formula; case; theory; remark; lower limit of the decadic logarithm of the H-covered Ru/Si₃N₄ uptake rate ratio at 250 °C; lower limit of the decadic logarithm of the H-covered Ru/Si₃N₄ uptake rate ratio at 400 °C; lower limit of the decadic logarithm of the H-covered Ru/Si₃N₄ uptake rate ratio at 550 °C; upper bound on log10[r(H/Ru)/r(Si₃N₄)] at 250 °C; upper bound on log10[r(H/Ru)/r(Si₃N₄)] at 400 °C; upper bound on log10[r(H/Ru)/r(Si₃N₄)] at 550 °C
Ru(0001), with a full layer of H in fcc hollows versus amorphous Si3N4 with 4.3 NH2 and 4.3 NH per nm²; initial uptake of MoF6 with no inhibitor, precursor at 10 Pa; transition-state theory on optB88-vdW//r2SCAN+rVV10 (no better than guessing on published processes); "r2SCAN+rVV10 missed its lab check on sticking probabilities; first steps on ideal surfaces, not a film's selectivity; one patch of a glass that a learned potential made; the limits are for a further step that takes 1 s or no time; the slab has a lower form; this approach missed its lab check on selectivity; uptake on H-covered Ru may be too low"; -24.5; -20.8; -19.6; -12.2; -8.5; -6.2